Computed values

compound & space group & method & remark & result \\
\hline
Ba$_2$Bi$_2$O$_5$ & Pbam & the study of doping limits (r2SCAN, against HSE06's band edges) & - & p-type pinning energy relative to the VBM -0.52 eV \\
MoGa$_{31}$Sn$_8$Sb$_{16}$Te$_8$ & Cm & r2SCAN+rVV10 & - & volume 29.0 Å³ per atom \\
(001)-oriented LaBi$_2$Cu$_3$O$_3$Se$_3$ surface & Pmmn & r2SCAN & - & surface energy γ 0.66 J/m2 \\
PrAlO3 & R-3c & HSE06 & 4f levels left out & calculated VBM–CBM gap 5.44 eV \\
CuAg$_5$In$_2$ & P4/mmm & r2SCAN & - & ρ 9.81 g cm⁻³; energy relative to competing phases 51 meV per atom; cohesive energy 2.88 eV/atom; total DOS at the Fermi energy 0.29 per eV per atom \\
α-AgAlO$_2$ & - & r2SCAN+rVV10 & - & ρ 6.35 g cm⁻³; energy relative to competing phases -59 meV per atom; cohesive energy 5.38 eV/atom \\
ScZrP2 & P4/nmm & r2SCAN+rVV10 & - & formation energy from the elements -1.64 eV/atom \\
PdTi$_7$Si$_{16}$O$_{46}$(O$_2$) & P2 & r2SCANh & - & formation energy from the elements -2.95 eV/atom \\